First-principles data

r²SCAN molecular dynamics gives the recoil ejection of Cl from the surface of Si(100)-(2×1), with one H on each dimer atom, then modified (H replaced by Cl: 5.1 per nm²) (kick along the outward normal to the Cl atom, which has 1 Cl-Si bond to the surface and is outermost, 1.18 nm² cell at 0 K, one trajectory after a recoil of 5.07 eV) a kinetic energy of the Cl along the normal (at 10.16 fs) of 4.10 eV, a kinetic energy of the Cl along the normal (at 22.5 fs) of 2.73 eV, a kinetic energy of the Cl along the normal (at 37.9 fs) of 1.62 eV, a kinetic energy of the Cl along the normal (at 55.5 fs) of 0.93 eV and a kinetic energy of the Cl along the normal (at 81.9 fs) of 0.56 eV.
harmonic transition-state theory on RPBE//rev-vdW-DF2 gives the reaction Mo(CH3)F4* + H* → MoF4* + CH4* on Mo(110) (remark: only an estimate, as no saddle converged) a log10 of the forward rate constant in s⁻¹ (200 °C, per site at unit coverages) of -1.0, a log10 of the forward rate constant in s⁻¹ (300 °C, per site at unit coverages) of 1.6, a log10 of the forward rate constant in s⁻¹ (400 °C, per site at unit coverages) of 3.4 and a log10 of the backward rate constant in s⁻¹ (300 °C, per site at unit coverages) of -4.2.
r²SCAN+rVV10 predicts that monoclinic (P21/c) ZrO2 with Al on 9.38% of the cation sites and V on 9.38% of the cation sites (stress-free, one quasi-random Zr26Al3V3O64 cell) has a mean static permittivity (at fixed strain) of 21.4, a lowest principal static permittivity (at fixed strain) of 16.7, a middle principal static permittivity (at fixed strain) of 22.7 and a highest principal static permittivity (at fixed strain) of 24.7.
rev-vdW-DF2 predicts that CO* on Ru(0001) (1.02 nm² cell) has a work function (1.0 per nm²) of 5.49 eV, a mean Bader charge per adsorbate (1.0 per nm²) of -0.24 e, a work function (3.9 per nm²) of 5.94 eV, a mean Bader charge per adsorbate (3.9 per nm²) of -0.23 e, a work function (5.9 per nm²) of 6.17 eV and a mean Bader charge per adsorbate (5.9 per nm²) of -0.22 e.
HSE06 predicts that Al on Zn's site next to interstitial O in InGaZnO4 (P2/m) (Ga and Zn ordered in rows, charge 0, spin 1/2, about C1 symmetry, nucleus: In with 6 O at 2.16 to 2.23 Å, 3.44 Å from the atom with the most spin) (remark: this charge is never the stable one) has a quadrupole coupling eQVzz/h of ¹¹⁵In of 138 MHz, a field-gradient asymmetry η of 0.44 and a net spin on the atom (in its Voronoi cell) of 0.000 electrons.
DD-RSH-CAM gives an interstitial Mg atom (Mg_i) in hafnium oxide (Pca21) (remark: this charge state isn't settled) a distance from the Mg atom to its nearest neighbour, O (charge -2) of 1.93 Å.
HISS predicts that interstitial hydrogen in amorphous indium zinc oxide (In:Zn = 1:3) (153-atom sample no. 1) (remark: a learned potential made the glass; the activation energy is too high, to judge by measurements) has a long-range migration barrier from the deepest site (charge +1) of 1.25 eV.
r²SCAN+rVV10 predicts that the reaction O-[C3H9Si]* + Zr(NMe2)4 → O-Zr(NMe2)3* + [C3H9Si]NMe2 (Zr(NMe2)4 = tetrakis(dimethylamido)zirconium) at a full inhibitor layer of (dimethylamino)trimethylsilane (bound by SiMe3(NMe2) + H* → SiC3H9* + C2H7N; 2.8 per nm²) on amorphous SiO2 surface with an OH density of 4.1 nm⁻² (1.45 nm² cell) (remark: not checked against measurements; one patch of a glass that a learned potential made; the slab has a lower form) has a transition-state energy (relative to the separated reactants) of 1.46 eV, an activation barrier (from the adsorbed state) of 2.20 eV, a reaction energy (from the separated reactants to the adsorbed products) of 0.14 eV and a reaction energy (from the separated reactants to the separated products) of -0.57 eV.
PBEsol gives LaPt (Cmcm) (remark: not checked against measurements) an electron-phonon coupling constant λ of 0.403, a transport electron-phonon coupling constant λ_tr (along a) of 0.389, a transport electron-phonon coupling constant λ_tr (along b) of 0.387, a transport electron-phonon coupling constant λ_tr (along c) of 0.374 and a logarithmic average phonon energy ω_log of 8.53 meV.
PBEsol (partly with r²SCAN force constants) + T-matrix and Boltzmann transport gives a Ni-on-Al substitution (Ni_Al) in α-alumina (charge -1, 2 unpaired electrons, no free-carrier scattering, 1e20 defects/cm³, averaged over directions) (remark: the same calculation in r2SCAN missed its lab check on dopants that give free carriers; the defect's scattering is probably a little low; leaves out scattering by the defect's spin or reorientation) a reduction of the lattice thermal conductivity at 300 K of 15 % and an added thermal resistivity at 300 K of 4.7 m K/kW.
transition-state theory on optB88-vdW//r²SCAN+rVV10 gives AlCl3 adsorbed on bare W(110) (1.13 nm² cell) (remark: not checked against measurements) a Arrhenius activation energy of molecular desorption (250 °C) of 2.29 eV, a log10 of the rate constant of molecular desorption in s⁻¹ (150 °C) of -10.8, a log10 of the rate constant of molecular desorption in s⁻¹ (250 °C) of -5.6, a log10 of the rate constant of molecular desorption in s⁻¹ (350 °C) of -2.1 and a log10 of the rate constant of molecular desorption in s⁻¹ (450 °C) of 0.5.
r²SCAN + Boltzmann transport with a constant mean free path predicts that La3Cu4P4O2 (I4/mmm) (r2SCAN structure) (remark: this method missed its lab check; may not be converged; so anisotropic that a polycrystal's value can lie far from the mean) has an apparent carrier density from the size of the mean Hall coefficient at 295 K of 0.585 ×10²² cm⁻³ and a Hall mobility at 295 K per nm of mean free path of 3.20 cm²/(V s).
rev-vdW-DF2 gives Ti(CH3NCH2) on the Al-terminated (110) surface of Al3Ti a Ti-N bond length within the adsorbate of 2.09 Å and a C-N bond length within the adsorbate of 1.46 Å.
r²SCAN+rVV10//rev-vdW-DF2 gives atomic N adsorbed on Al/Ni-terminated NiAl(110) (remark: the same calculation in rev-vdW-DF2 missed its lab check) a formation energy (against NH3(g) and H2(g)) of 0.43 eV.
ωB97M-V//PBE0-D3(BJ) gives the gas-phase reaction GeH3(OtBu) → GeH3(OH) + Me2C=CH2 (remark: not checked against measurements) an activation enthalpy at 298 K (one step) of 242.1 kJ/mol, a Gibbs energy of activation at 298 K and 1 bar (one step) of 237 kJ/mol, a Gibbs energy of activation at 500 K and 1 bar (one step) of 235 kJ/mol and a Gibbs energy of activation at 700 K and 1 bar (one step) of 233 kJ/mol.
PBE0-D3(BJ)/SMD//B3LYP-D4 gives the aqueous reaction TiF3-NH2 + F⁻ (Ti–N cleavage, cluster model of an oxidized Ti nitride surface) (3 further explicit waters, etchant at 1 mol/L, a path on which the metal first binds the new group) (remark: this method missed its lab check; includes the metal's uptake of water; the metal may hold too few waters) a Gibbs energy of the reactant complex relative to the separated reactants (25 °C) of -82.9 kJ/mol, a Gibbs energy of the first transition state relative to the separated reactants (Ti-F forms, 25 °C) of -54.0 kJ/mol, a Gibbs energy of the intermediate relative to the separated reactants (with the bond whole and a new group other than water on the metal, 25 °C) of -115.3 kJ/mol, a Gibbs energy of the second transition state relative to the separated reactants (Ti-N breaks, 25 °C) of -79.5 kJ/mol and a Gibbs energy of the product complex relative to the separated reactants (25 °C) of -118.0 kJ/mol.
scalar-relativistic r²SCAN predicts that an isolated pair of neutral Be and Mo atoms (lowest electronic state found) has an energy of the next electron configuration found above the lowest (0.9 Å apart) of 0.84 eV, an energy of the next electron configuration found above the lowest (1 Å apart) of 0.88 eV, an energy of the next electron configuration found above the lowest (1.1 Å apart) of 0.94 eV, an energy of the next electron configuration found above the lowest (1.2 Å apart) of 0.47 eV, an energy of the next electron configuration found above the lowest (1.3 Å apart) of 0.12 eV and an energy of the next electron configuration found above the lowest (1.4 Å apart) of 0.33 eV.
HSE06 + Boltzmann transport with a constant mean free path gives LuNiBC (P4/nmm) (r2SCAN structure) (remark: the same calculation in r2SCAN missed its lab check; a component's sign depends on the scattering that is assumed) an ordinary weak-field Hall coefficient at 295 K (negative if electron-like) (field along a) of -8.06 ×10⁻¹⁰ m³/C, an ordinary weak-field Hall coefficient at 295 K (negative if electron-like) (field along c) of 0.682 ×10⁻¹⁰ m³/C and an ordinary weak-field Hall coefficient at 295 K (negative if electron-like) (averaged over directions) of -5.15 ×10⁻¹⁰ m³/C.
r²SCAN with spin–orbit coupling gives LiPd2Tl intermetallic (I4/mmm) (r2SCAN structure) a product ρλ of resistivity and mean free path (constant mean free path, along a) of 17.9 ×10⁻¹⁶ Ω m², a product ρλ of resistivity and mean free path (constant mean free path, along c) of 7.79 ×10⁻¹⁶ Ω m² and a product ρλ of resistivity and mean free path (constant mean free path, from the conductivity's mean over directions) of 12.5 ×10⁻¹⁶ Ω m².
r²SCAN gives an O atom (bonded to 2 In and 1 Zn; to 3 In and 1 Zn without the defect; 2.50 Å from the defect) at interstitial H (charge +1; as a hydroxyl; nearest metals Zn at 2.3 Å, Zn at 2.6 Å, Zn at 2.7 Å, In at 2.8 Å and In at 2.8 Å) in amorphous In-Ga-Zn-O (In:Ga:Zn = 4:2:3) (remark: not checked against measurements; a learned potential made the glass; without the cell's charged background, about 0.2 eV higher per unit of positive charge; with the core hole its sign may differ) an initial-state O 1s binding-energy shift (relative to its element's mean in the defect-free film) of 0.03 eV and an initial-state O 1s binding-energy shift (relative to the same atom without the defect) of 0.09 eV.
r²SCAN with spin–orbit coupling + Boltzmann transport with a constant mean free path predicts that filled skutterudite LaOs4P12 (r2SCAN structure) (remark: the same calculation in r2SCAN missed its lab check) has an ordinary weak-field Hall coefficient at 295 K (negative if electron-like) of 9.79 ×10⁻¹⁰ m³/C.
r²SCAN+rVV10 predicts that the reaction O-H* + AlMe2Cl → O-AlMeCl* + CH4 (first ligand exchange) on amorphous Ta2O5 surface with an OH density of 4.7 nm⁻² (1.27 nm² cell) (remark: this method missed its lab check on barriers; one patch of a glass that a learned potential made; other bonds change too) has an activation barrier (from the adsorbed state) of 0.64 eV.
r²SCAN+rVV10 predicts that the reaction Si-O + NH3 → Si-NH2 + H-O of one molecule with one Si-O bond in CH2-bridged OSG (SiCOH) with CH2 at 25% of the bridging sites (modeled as Si32C16O48H32) (at one 1.62 Å bond picked as typical, with the attacked Si bonded to 4 O, and the leaving O to 2 Si at an angle of 136° to the bond, at the transition state) (remark: the glass is a bond-switching model) has an imaginary wavenumber with the rest of the glass held still of 709 cm-1, a distance from the attacked Si to the leaving O of 2.03 Å, a distance from the attacked Si to the molecule's N of 1.86 Å, a distance from the molecule's N to the transferred H of 1.35 Å and a distance from the leaving O to the transferred H of 1.14 Å.
r²SCAN+rVV10 gives a Pca2_1 Hf0.5Zr0.5O2 (010) slab in vacuum (2 cation layers) (polar axis c, Hf and Zr in alternate planes, with 2 × (O replaced by 2 F) on each face per 27 Å² cell) (remark: not checked against measurements; it may have no barrier to the lower form; only metastable) a spacing between cation layers 1 and 2 (counted from the surface, mean of both faces) of 2.351 Å.
HSE06 gives an O vacancy next to 2 substitutional N on 2 neighboring O sites, near the interface of amorphous Al2O3 on amorphous InGaZnO4 (2.4 Å into the amorphous InGaZnO4 from interface 1) (remark: one site in one model; a nearby site is lower; a lower state of another sort isn't counted; a lower structure may be missing; the defect moves or rebonds away from this site; includes a wider rearrangement of the stack; not checked against measurements) a passivation reaction energy (negative if exothermic) exchanging atoms with N2 molecules and O2 molecules (Fermi level at mid-gap of amorphous InGaZnO4) of 3.96 eV.
transition-state theory on r²SCAN+rVV10 gives the reaction AsH2C(CH3)3(g) → AsHC(CH3)3* + H* (dissociative adsorption) at the two atoms of one dimer (bare Ge and bare Ge) on otherwise H-covered Si(001) with a (2×1) reconstruction (2.36 nm² cell) (remark: this method missed its lab check on barriers) a log10 of the rate constant of crossing the barrier in s⁻¹ (from the adsorbed state, 400 °C) of 8.6, a log10 of the rate constant of crossing the barrier in s⁻¹ (from the adsorbed state, 600 °C) of 9.6, a log10 of the rate constant of crossing the barrier in s⁻¹ (from the adsorbed state, 800 °C) of 10.2 and a log10 of the rate constant of crossing the barrier in s⁻¹ (from the adsorbed state, 1000 °C) of 10.6.
B3LYP-D4/C-PCM predicts that the second intermediate in the aqueous cleavage of the Sn-O bond of Sn(OH)3-OSn(OH)3 (a cluster model of SnO2) by HF2⁻ with NH4⁺ (3 further explicit waters, etchant at 1 mol/L, its parts already together, a path on which the metal first binds the new group; at this point: with the bond whole and a new group other than water on the metal) has a Sn-O distance (bond to the leaving group) of 2.119 Å.
PBEsol on rescaled r²SCAN geometries predicts that H at a vacancy trap on the W sublattice of tungsten mononitride (Pm-3m) (H next to 3 W, host N displaced off the lattice sites) (remark: not checked against measurements) has a binding energy of interstitial H to the vacancy (positive if they attract, without zero-point energy) of 0.55 eV and a binding energy of interstitial H to the vacancy (positive if they attract, with zero-point energy from r2SCAN) of 0.50 eV.
r²SCAN predicts that a free-standing 1.65 nm diameter [110] nanowire of WSi2 (I4/mmm) (72 atoms per repeat, as W24Si48) (remark: magnetic here, unlike the bulk, perhaps spuriously) has a mean change in bond length on relaxing from the ideal cut of -0.6 % and a largest distance between nuclei across the wire of 15.7 Å.
r²SCAN-D4//PBE0-D3(BJ) predicts that the gas-phase reaction Al(CH3CH(CH2)CH3)2Cl → AlH(CH3CH(CH2)CH3)Cl + CH3C(CH2)CH3 (remark: the same calculation in ωB97M-V missed its lab check on main-group barriers; the saddle lies below the separated products) has an activation enthalpy at 298 K (one step) of 91.8 kJ/mol.
rev-vdW-DF2 on r²SCAN+rVV10 geometries predicts that one silver atom on an unsupported, defect-free monolayer of 1H-WS2 (remark: not checked against measurements) has a barrier to pass through the sheet from where it lands of 7.40 eV.
LAK + Boltzmann transport with a constant relaxation time predicts that the zirconium copper silicide Zr2CuSi4 (Cmcm) (r2SCAN structure, axes c < a < b) (remark: the same calculation in r2SCAN missed its lab check on Hall coefficients for a constant mean free path; a component's sign depends on the scattering that is assumed; so anisotropic that a polycrystal's value can lie far from the mean) has an ordinary weak-field Hall coefficient at 295 K (negative if electron-like) (field along a) of 7.88 ×10⁻¹⁰ m³/C, an ordinary weak-field Hall coefficient at 295 K (negative if electron-like) (field along b) of -0.411 ×10⁻¹⁰ m³/C, an ordinary weak-field Hall coefficient at 295 K (negative if electron-like) (field along c) of 11.8 ×10⁻¹⁰ m³/C and an ordinary weak-field Hall coefficient at 295 K (negative if electron-like) (averaged over directions) of 6.42 ×10⁻¹⁰ m³/C.